sodium indium selenide (NaInSe2) (space group No. 166) by r²SCAN => dn_avg/dP 1.20 10⁻³ per GPa, maximum stress-optic coefficient 13.26 per TPa, highest AO figure of merit for longitudinal acoustic waves 11.9 10⁻¹⁵ s³/kg